When monoclinic CuSn$_2$As$_3$ (11$\bar{1}$) [Cc] (top layer a half-occupied layer of CuSn, then 2 As) is calculated with r2SCAN+rVV10, the work function φ is 4.70 eV.
When orthorhombic CaCuRhO$_4$ (101) [Imma] (top layer Ca, then O) is calculated with DFT (r2SCAN), the work function φ is 3.41 eV.
We ran DFT (r2SCAN) on the (11-21) surface of LaPdIn [P-62m] (ending in PdIn over La) and found that its work function φ is 3.68 eV.
When orthorhombic W$_2$C (100) [Pnnm] (top layer C, then W) is calculated with DFT (r2SCAN), the work function φ is 5.46 eV. Experimentally, W2C (phase not stated) has a work function of 4.58 eV (Richardson constant 190 A/cm2K2).